First-principles data

Formula & Symmetry & Theory & Result \\
\hline
C5 Ca4 Fe1 Mn1 Ni1 & Cm & r2SCAN & density of states within about 0.4 eV of the Fermi level 0.394 states/eV per atom; spin polarisation near the Fermi level -57.59 %; largest spin moment on one atom 3.013 μB \\
palladium oxide Pd2O3 & Cmmm & r2SCAN+rVV10 & density of states within about 0.4 eV of the Fermi level 0.335 states/eV per atom \\